First-principles data

Calculations on MgZn5S6 (Cm) (at 8 GPa) with PBE0@PBE yield a calculated minimum direct band gap of 4.546 eV.

Calculations on SnSi<sub>11</sub> (P3m1, No. 156) with SevenNet-l3i5 (machine-learned potential) yield a mean atomic volume of 21.5 Å3/atom.

With MACE-MPA-0 (machine-learned potential), we obtain for Ni<sub>3</sub>AgBi (P-6m2, No. 187) a mean atomic volume of 16.5 Å3/atom.

Experiment gives unstrained TaO2F (Pm-3m) an optical gap of 4.1 eV (powder, diffuse reflectance). With HSE06@PBE, we obtain for TaO<sub>2</sub>F (tantalum dioxide fluoride) (P4/mmm, No. 123) (-1.2% uniaxial strain along [001]) a calculated VBM–CBM gap of 3.36 eV.